Simulation summary

formula; space group; system; functional; calculated minimum direct band gap [eV]; ΔE vs. the undeformed cell [meV atom⁻¹]; mean in-plane stress (negative in compression) [GPa]
orthorhombic Li3Ti3Ir3SnSi2; Imm2, no. 44; under biaxial strain of +2.25% in the (100) plane; hybrid DFT (HSE06); 1.800; 15.09; 7.433